{"compound": "YRh2B2C", "space_group": "I4/mmm", "system": "no spin", "method": "r2SCAN meta-GGA", "volume [Å^3/atom]": 12.2}
{"compound": "N2 Nb1 Sc1", "space_group": "P6_3/mmc", "method": "r2SCAN meta-GGA", "G [GPa]": 203, "modulus of elasticity in tension [GPa]": 491}
{"compound": "Ca2 Cd1 P2", "space_group": "Cmc2_1", "method": "r2SCAN meta-GGA", "ρ_calc [g/cm³]": 3.56, "energy relative to competing phases [meV per atom]": -49, "cohesive energy per atom [eV atom⁻¹]": 3.49}
{"compound": "K2CuNbSe4", "space_group": "Fddd", "method": "GGA-PBE", "volume [Å^3/atom]": 30.4}
{"compound": "As1 Hg3 I1 Se4", "space_group": "P6_3mc", "method": "HSE06+D3", "E_form [eV atom⁻¹]": -0.27}
{"compound": "Hf1 Ir1 Pt2", "space_group": "P4/mmm", "method": "r2SCAN meta-GGA", "G [GPa]": 134, "modulus of elasticity in tension [GPa]": 345}
{"compound": "CaTiO3", "space_group": "R-3", "method": "r2SCAN meta-GGA", "ρ_calc [g/cm³]": 3.73, "energy relative to competing phases [meV per atom]": 49, "cohesive energy per atom [eV atom⁻¹]": 6.46, "experimental value": "CaTiO3 (perovskite, Pnma): density = 4.03 g/cm³ (293 K)"}
{"compound": "Fe1 Mn1 O6 Sm2", "space_group": "P2_1/c", "method": "r2SCAN meta-GGA", "remark": "4f moments left out", "largest local moment [μ_B]": 3.81, "net magnetization [T]": 0.00, "energy advantage of parallel spin alignment over the best alternative arrangement [meV per magnetic atom]": -104}